Simulation summary

| Compound | Symmetry | System | Theory | Remark | Anisotropic component (A∥ − A_iso)/2 of the ⁹¹Zr hyperfine tensor [MHz] |
|---|---|---|---|---|---|
| monoclinic zirconium(IV) oxide | P2₁/c, No. 14 | Ta-Ga pair (TaZr–GaZr), charge +1, spin 1/2, about C1 symmetry, nucleus: Zr with 7 O at 2.04 to 2.27 Å, 2.27 Å from the atom with the most spin | r2SCAN on HSE06 geometries | a lower, rearranged state exists; the isotropic part lacks core polarization; in a test radical the isotropic part was over 25% off the all-electron value | 0.63 |